Calculated properties

ZnBe31O32 (P3m1)
functional: r²SCAN
incompressibility: 222 GPa

monoclinic As2O2S (P21/c)
functional: HSE
theoretical band gap Eg: 3.72 eV

monoclinic Ga3Al3O8 (Cm), (001) slab
functional: r²SCAN
remark: may be polar
surface energy per unit area: 1.27 J/m²

CaSO4 (Pmn21)
functional: r2SCAN+rVV10
magnetic moment: 0.00 μB/atom

monoclinic Mg3P2O8 (P21/c), temperature: 300, mass of: Mg, mass: 65.4
functional: Boltzmann equation in PET-MAD, on a structure that the potential relaxed and DFT didn't, with Mg's mass set to 65.4
mean phonon thermal conductivity at 300 K from ML-potential Boltzmann transport with mass substitution on one element: 4.87 W m-1 K-1
largest principal value of the MLIP-BTE lattice thermal conductivity tensor at 300 K after mass substitution on one element: 6.22 W m-1 K-1
phonon thermal conductivity κph in the lowest-κ direction at 300 K, from the Boltzmann equation with an ML potential and a modified mass for one element: 3.92 W m-1 K-1
lattice thermal conductivity anisotropy ratio κ_max/κ_min at 300 K (BTE, machine-learned potential, one element's mass changed): 1.58
isotopically pure κ_lat at 300 K (orientational average, phonon BTE, machine-learned force field, mass substitution on one element): 4.95 W m-1 K-1
phonon ⟨Γ/ω⟩ at 300 K (MLIP, BTE, modified mass for one element): 1.50 %

Cu2Ta4O11 (C2/c), no spin
functional: r2SCAN+U
modulus of rigidity (G): 61.3 GPa
Young's modulus: 167 GPa

rhombohedral Co2AlRh3S8 (R3m)
functional: r2SCAN+rVV10
average volume per atom: 16.6 Å³/atom

hexagonal V3N (P6322)
functional: r²SCAN
crystal density: 6.10 g/cm^3
energy relative to the most stable decomposition products: 61 meV/atom
cohesive energy (E_coh): 5.47 eV/atom
DOS at the Fermi level: 1.10 per eV per atom
experiment: V3N (hexagonal): density = 5.98 g/cm³